First-principles data

At the r2SCAN+rVV10 level, KGeBr3 [I4/mcm] shows a magnetic moment per atom of 0.0 Bohr magnetons per atom.

According to r2SCAN+rVV10, NdTaO4 [Cmc21] has a formation enthalpy of -3.5 eV atom⁻¹.

At the r²SCAN level, monoclinic RbMoBr₄ [C2/c] shows a computed minimum direct band gap of 2.36 eV.

According to HSE06, orthorhombic BaSrSn [Pnma] has a formation enthalpy of -0.7 eV atom⁻¹.

At the PBE level, orthorhombic CrMn₂C₂ [Pnma] (nonmagnetic calculation) shows a rigidity modulus of 149 GPa and a Young's modulus of 390 GPa.

At the r2SCAN+rVV10 level, tetragonal Ba₃InSe₄Br [I4/mcm] shows a formation enthalpy of -2.0 eV atom⁻¹.

According to r²SCAN, Li2RaEuH6 [P4/mmm] has a bulk modulus B of 41 GPa.

At the r2SCAN+U level, MnTi6TeO16 [Cmmm] shows a largest local moment of 4.02 μ_B, a μ_0M of 0.00 T and a min(E_non-FM) − E_FM of -9.5 meV per magnetic atom.